Simulation summary

[PET-OMat-S (machine-learned potential)] Fe7Al2 [P-3m1]: volume = 11.8 Å3/atom
[GGA-PBEsol] CsLiSnF6 [P312]: E_f = -2.76 eV per atom
[DFT-LDA] Na3CrH6 [R-3]: magnetization M = 0.30 μ_B/atom
[r2SCAN meta-GGA] BaMgCu2 [R3m]: E_f = 0.01 eV per atom
[HISS] Li2LaInTe4 [P2/m]: calculated energy gap = 0.67 eV
[MACE-MPA-0 (machine-learned potential)] CdZn3Se3Te [Cm], -1.5% uniaxial deformation along [001] (remark: without LO-TO splitting): highest phonon wavenumber at q = 0 (without LO–TO splitting) = 186 cm^-1
[DD-RSH-CAM] CuAgAl2C2O2Cl8 [P1]: calculated Eg (direct) = 8.379 eV
[r2SCAN meta-GGA] Zn3NF3 [Pm-3m]: E_f = -1.67 eV per atom
[GGA-PBEsol] HfTi2SiC4 [P3m1], +0.8% isotropic strain within the (0001) plane (remark: doubtful): total (electronic + ionic) dielectric constant = 27.6
[GGA-PBEsol] CdZn5SSe5 [Pm]: hole effective mass (harmonic mean over directions) = 0.243 m₀, GH = 26.43 GPa, Hill Young's modulus EH = 69.71 GPa, Poisson's ratio νH in the Hill approximation = 0.319, longitudinal wave velocity of the polycrystalline aggregate = 4.336 km s⁻¹
[HSE06 hybrid DFT] BaFe2PAs [I4mm], +0.75% uniaxial strain along [100]: mean density of states in a window of roughly ±0.2 eV centred on EF = 0.287 states/eV per atom
[Tersoff (force field)] ordered Si0.25Ge0.75 [R3m], -3% isotropic strain within the (0001) plane (remark: without LO-TO splitting): highest phonon wavenumber at q = 0 (without LO–TO splitting) = 464 cm^-1
[GGA-PBEsol] MgAgGaSe3 [Cm]: volume = 25.0 Å3/atom
[r2SCAN+SOC] YLa2Ga3 [P4/mmm]: mean density of states in a window of roughly ±0.2 eV centred on EF = 0.449 states/eV per atom
[HSE06 hybrid DFT] Ti3Pt3GeSi2 [Imm2]: E_f = -1.10 eV per atom
[PBEsol+DMFT] LaNi2Mg [R-3m]: largest local d moment surviving at long times in the paramagnet = 0.063 μ_B, highest instantaneous on-site magnetic moment of the d electrons = 0.955 μ_B, quasiparticle mass enhancement = 1.262
[SevenNet-0+D3(BJ) (machine-learned potential)] Zn2TiSnO6 [R3], at the lattice parameters of Zn2HfSnO6 (remark: without LO-TO splitting): highest phonon wavenumber at q = 0 (without LO–TO splitting) = 616 cm^-1
[HSE06 hybrid DFT] Na2YSbO4 [P2/m]: lowest zone-center optical phonon frequency (negative if imaginary) = -225.8 cm^-1
[DFT-LDA] CsLiHgSe2 [I-4m2]: calculated Eg (direct) = 0.864 eV
[r2SCAN0] Al3InSi2O10 [Pnn2]: calculated energy gap = 7.10 eV
[r2SCAN+rVV10] PbSnSSe [P2/m]: volume = 26.6 Å3/atom
[PBEsol+SOC] RhAg2 [I4/mmm]: mean density of states in a window of roughly ±0.2 eV centred on EF = 0.959 states/eV per atom, largest single-site spin moment (m_max) = 0.341 μ_B, largest orbital moment magnitude on any atom = 0.043 μ_B
[HISS] Ga4Al3P3Sb4 [R3m], +6.75% shear strain between [0001] and [1-100]: calculated Eg (direct) = 0.468 eV, ΔE vs. the undeformed cell = 14.63 meV per atom, τ = 2.835 GPa
[HISS] Nb2GaC MAX phase [P63/mmc], -1.5% isotropic strain within the (0001) plane: calculated energy gap = 0.00 eV
[GGA-PBEsol] 9R-BaRuO3 [R-3m], -1.6% uniaxial strain along [0001]: lowest zone-center optical phonon frequency (negative if imaginary) = 45.77 cm^-1
[r2SCAN meta-GGA] YAl2InO6 [R-3]: E_f = -2.91 eV per atom
[MACE-MPA-0 (machine-learned potential)] CdMg3ZnS2Te3 [Cm]: volume = 29.3 Å3/atom
[HSE06 hybrid DFT] WMoRu4Ag2 [Amm2]: mean density of states in a window of roughly ±0.2 eV centred on EF = 0.725 states/eV per atom
[r2SCAN meta-GGA] Hf2ZrRh [P4/mmm], -1.6% uniaxial deformation along [110] (remark: without LO-TO splitting): highest phonon wavenumber at q = 0 (without LO–TO splitting) = 185 cm^-1
[SevenNet-0 (machine-learned potential)] VRh [Cmmm], +1.5% isotropic strain within the (100) plane: ΔE vs. the undeformed cell = 3.423 meV per atom, average in-plane stress (tensile positive) = 2.685 GPa
[GGA-PBEsol] Ba3SiO5 [P-43m]: GH = 30.66 GPa, Hill Young's modulus EH = 81.78 GPa, elastic tensor component C11 = 113.7 GPa, elastic tensor component C12 = 66.14 GPa, elastic tensor component C44 = 36.33 GPa, Poisson's ratio νH in the Hill approximation = 0.334
[r2SCAN meta-GGA] Mg2Si2PAs3 [C2]: lattice constant a = 12.02 Å, b = 5.886 Å, c-axis lattice parameter = 5.849 Å, ρ = 3.294 g cm⁻³, average nearest-neighbor distance = 2.370 Å, angle between the a and c axes of the conventional cell = 118.5 degrees